Calculated properties

Calculations on a Nb_Al[0] center in Nb₂Cr₃Al (R-3m, rhombohedral) (24 atoms per supercell, pure elements as reference) with DFT-LDA (remark: doubtful: it includes the strain energy of another functional's geometry) yield an energy of formation of 1.3 eV.

Calculations on a neutral Ba-on-Sc antisite in Ba3Sc2TaO9 (P-3m1) (30-atom cell, from the pure elements) with r2SCAN meta-GGA yield an energy of formation of 6.2 eV.